Simulation summary

formula  symmetry  theory  result
ordered ZnTe0.5Se0.5  I-42d  the study of doping limits (r²SCAN, against HSE06's band edges)  n-type doping limit below the conduction-band bottom 0.10 eV; p-type doping limit above the valence-band top -0.44 eV
stannite CuZn2InS4  I-42m  the study of doping limits (r²SCAN, against HSE06's band edges)  n-type doping limit below the conduction-band bottom 0.44 eV; p-type doping limit above the valence-band top 0.43 eV; higher doping limit 0.44 eV
CdAlON  Pca21  the study of doping limits (r²SCAN, against HSE06's band edges)  n-type doping limit below the conduction-band bottom -0.17 eV; p-type doping limit above the valence-band top 2.28 eV; lower doping limit -0.17 eV
Mg3O8Ta2  R-3m  the study of doping limits (r²SCAN, against HSE06's band edges)  n-type doping limit below the conduction-band bottom 0.57 eV; p-type doping limit above the valence-band top 2.56 eV
AgInMg2Se4  Cm  the study of doping limits (r²SCAN, against HSE06's band edges)  n-type doping limit below the conduction-band bottom -0.14 eV; p-type doping limit above the valence-band top 0.33 eV; higher doping limit 0.33 eV
BeHg3S4  I-42m  the study of doping limits (r²SCAN, against HSE06's band edges)  n-type doping limit below the conduction-band bottom -0.31 eV; p-type doping limit above the valence-band top 0.17 eV
InPSeZn  R3m  the study of doping limits (r²SCAN+rVV10, against HSE06's band edges)  n-type doping limit below the conduction-band bottom 0.26 eV; p-type doping limit above the valence-band top 0.38 eV
TlPt2Se3  P-3m1  the study of doping limits (r²SCAN+rVV10, against HSE06's band edges)  n-type doping limit below the conduction-band bottom -0.31 eV; p-type doping limit above the valence-band top -1.00 eV
O9Pr3Re2  P-1  the study of doping limits (r²SCAN, against HSE06's band edges)  n-type doping limit below the conduction-band bottom -0.48 eV; p-type doping limit above the valence-band top 0.07 eV
CdCu2GeSTe3  Cm  the study of doping limits (r²SCAN+rVV10, against HSE06's band edges)  n-type doping limit below the conduction-band bottom 0.315 eV; p-type doping limit above the valence-band top -0.14 eV
Ca2O8Ti3  C2/m  the study of doping limits (r²SCAN, against HSE06's band edges)  n-type doping limit below the conduction-band bottom -0.32 eV; p-type doping limit above the valence-band top 1.75 eV
Cu2SSiTe2  Cmc21  the study of doping limits (r²SCAN, against HSE06's band edges)  n-type doping limit below the conduction-band bottom 0.76 eV; p-type doping limit above the valence-band top -0.51 eV
Mg2GaSbN4  Pmn21  the study of doping limits (r²SCAN, against HSE06's band edges)  n-type doping limit below the conduction-band bottom 0.48 eV; p-type doping limit above the valence-band top 1.31 eV; higher doping limit 1.31 eV
In2SnTe  I-42d  the study of doping limits (r²SCAN, against HSE06's band edges)  n-type doping limit below the conduction-band bottom -0.529 eV; p-type doping limit above the valence-band top 0.11 eV
ordered Ba0.75Sr0.25O  Pm-3m  the study of doping limits (r²SCAN, against HSE06's band edges)  n-type doping limit below the conduction-band bottom 0.332 eV; p-type doping limit above the valence-band top 0.34 eV
KLiO2Zn  C2/m  the study of doping limits (r²SCAN, against HSE06's band edges)  n-type doping limit below the conduction-band bottom 0.692 eV
Al2HgO4  Fd-3m  the study of doping limits (r²SCAN, against HSE06's band edges)  n-type doping limit below the conduction-band bottom 0.96 eV; p-type doping limit above the valence-band top 2.27 eV
La2O5Sn  Pnma  the study of doping limits (r²SCAN, against HSE06's band edges)  n-type doping limit below the conduction-band bottom 1.36 eV; p-type doping limit above the valence-band top 1.50 eV
Na2PtS2  Cmc21  the study of doping limits (r²SCAN, against HSE06's band edges)  n-type doping limit below the conduction-band bottom 0.31 eV
bismuth metasilicate  Cmc21  the study of doping limits (r²SCAN, against HSE06's band edges)  n-type doping limit below the conduction-band bottom 0.70 eV; p-type doping limit above the valence-band top 1.23 eV
AlPSeZn  R3m  the study of doping limits (r²SCAN, against HSE06's band edges)  n-type doping limit below the conduction-band bottom 0.574 eV; p-type doping limit above the valence-band top 0.65 eV
B20 osmium monosilicide  -  the study of doping limits (r²SCAN, against HSE06's band edges)  n-type doping limit below the conduction-band bottom 0.36 eV; p-type doping limit above the valence-band top -0.85 eV
copper aluminum ditelluride  I-42d  the study of doping limits (r²SCAN, against HSE06's band edges)  n-type doping limit below the conduction-band bottom 1.30 eV; p-type doping limit above the valence-band top -0.30 eV; lower doping limit -0.30 eV
As2Ga4GeS  I-42m  the study of doping limits (r²SCAN+rVV10, against HSE06's band edges)  n-type doping limit below the conduction-band bottom 0.76 eV; p-type doping limit above the valence-band top 0.42 eV